rhombohedral intermetallic PdNi (space group R-3m) (-1% uniaxial strain along [11-20]) was studied in SevenNet-l3i5 (machine-learned potential), where its E_strained − E_unstrained equals 0.700 meV/atom and its uniaxial normal stress (compression negative) equals -1.708 GPa.

Within PBEsol, hexagonal ordered W0.125Mo0.875N (space group P-6m2) (-3% uniaxial strain along [1-100]) is found to have an E_strained − E_unstrained of 16.46 meV/atom and a uniaxial normal stress (compression negative) of -17.70 GPa.

Within PBE, wurtzite BeTe (+1.5% biaxial strain in the (0001) plane) is found to have an E_strained − E_unstrained of 3.901 meV/atom and an average in-plane stress (tensile positive) of 1.988 GPa.

LaCuOS (space group P4/nmm) (-3% uniaxial strain along [110]) was studied in PBEsol, where its E_strained − E_unstrained equals 6.138 meV/atom and its uniaxial normal stress (compression negative) equals -4.019 GPa.

Within PBE, SrCeO3 (space group P3m1) (+0.8% biaxial strain in the (0001) plane) is found to have an E_strained − E_unstrained of 1.212 meV/atom and an average in-plane stress (tensile positive) of 1.725 GPa.

monoclinic ordered PbSnS1.2Te0.8 (space group Cm) (-1.2% biaxial strain in the (100) plane) was studied in PBE, where its E_strained − E_unstrained equals 2.395 meV/atom and its average in-plane stress (tensile positive) equals -1.062 GPa.

Within PBEsol, a sheet of InSbTe3 (+1.6% biaxial strain in its plane) is found to have an E_strained − E_unstrained of 3.032 meV/atom and a mean in-plane 2D stress (positive = tensile) of 1.152 N/m.

Within PBEsol, MgZnSn2O6 (space group R3) (-2% biaxial strain in the (0001) plane) is found to have an E_strained − E_unstrained of 10.76 meV/atom and an average in-plane stress (tensile positive) of -7.372 GPa.

Within PET-OMat-S (machine-learned potential), monoclinic ordered In0.25Ga0.5Al0.25As (space group Cm) (+1.5% uniaxial strain along [001]) is found to have an E_strained − E_unstrained of 1.581 meV/atom and a uniaxial normal stress (compression negative) of 1.342 GPa.

rhombohedral strontium lead fluoride SrPbF4 (space group R-3m) (+2% biaxial strain in the (0001) plane, other dimensions held) was studied in PBE, where its E_strained − E_unstrained equals 4.872 meV/atom and its average in-plane stress (tensile positive) equals 2.655 GPa.

Within PBEsol, tetragonal ordered W0.5Mo0.5O3 (space group P4mm) (+2% biaxial strain in the (001) plane, other dimensions held) is found to have an E_strained − E_unstrained of 16.48 meV/atom and an average in-plane stress (tensile positive) of 9.563 GPa.

trigonal ordered Ge0.625Si0.375 (space group P3m1) (-0.8% uniaxial strain along [11-20]) was studied in Tersoff (force field), where its E_strained − E_unstrained equals 0.620 meV/atom and its uniaxial normal stress (compression negative) equals -1.146 GPa.

Within PET-OMAD-S (machine-learned potential), Sn2Ge5Si (space group I-42m) (-2% biaxial strain in the (001) plane) is found to have an E_strained − E_unstrained of 5.286 meV/atom and an average in-plane stress (tensile positive) of -1.756 GPa.

rhombohedral indium aluminum oxide InAlO3 (space group R32) (+2% biaxial strain in the (10-10) plane) was studied in PBEsol, where its E_strained − E_unstrained equals 7.649 meV/atom and its average in-plane stress (tensile positive) equals 6.086 GPa.

rhombohedral AlLaO3 (space group R-3c) (+2% biaxial strain in the (11-20) plane) was studied in CHGNet 0.3.0+D3(BJ) (machine-learned potential), where its E_strained − E_unstrained equals 8.759 meV/atom and its average in-plane stress (tensile positive) equals 6.269 GPa.

phenacite-type Ge3N4 (+1.2% biaxial strain in the (0001) plane) was studied in PET-OMat-S (machine-learned potential), where its E_strained − E_unstrained equals 4.379 meV/atom and its average in-plane stress (tensile positive) equals 4.514 GPa.

hexagonal ordered Ge0.75Si0.25 (space group P-6m2) (+1.5% uniaxial strain along [0001]) was studied in PET-OMAD-S (machine-learned potential), where its E_strained − E_unstrained equals 2.047 meV/atom and its uniaxial normal stress (compression negative) equals 1.953 GPa.

W2MoN3 (space group Amm2) (-1% biaxial strain in the (001) plane) was studied in r²SCAN (remark: doubtful), where its E_strained − E_unstrained equals 5.447 meV/atom.

Within PBE+D3(BJ), trigonal ordered In0.25Ga0.75Te (space group P3m1) (+1.6% biaxial strain in the (0001) plane, other dimensions held) is found to have an E_strained − E_unstrained of 3.821 meV/atom and an average in-plane stress (tensile positive) of 1.240 GPa.

Within PBE, trigonal In8N5P3 (space group P3m1) (-3% biaxial strain in the (0001) plane) is found to have an E_strained − E_unstrained of 18.65 meV/atom and an average in-plane stress (tensile positive) of -5.223 GPa.

trigonal ordered Si0.5Ge0.5 (space group P-3m1) (+4.5% biaxial strain in the (0001) plane, other dimensions held) was studied in LAK, where its E_strained − E_unstrained equals 54.55 meV/atom and its average in-plane stress (tensile positive) equals 7.917 GPa.

3R-MoS2 (space group R3m) (+1% uniaxial strain along [0001]) was studied in PBE+D3(BJ), where its E_strained − E_unstrained equals 0.157 meV/atom and its uniaxial normal stress (compression negative) equals 0.525 GPa.

hexagonal mercury sulfide HgS (space group P63mc) (+2.25% shear strain between [11-20] and [1-100]) was studied in Stillinger-Weber (force field), where its E_strained − E_unstrained equals 0.966 meV/atom and its τ_shear equals 0.545 GPa.

monoclinic Ni5PtGe2Si4 (space group Pm) (+3% biaxial strain in the (010) plane, other dimensions held) was studied in MACE-MPA-0 (machine-learned potential), where its E_strained − E_unstrained equals 24.35 meV/atom and its average in-plane stress (tensile positive) equals 9.216 GPa.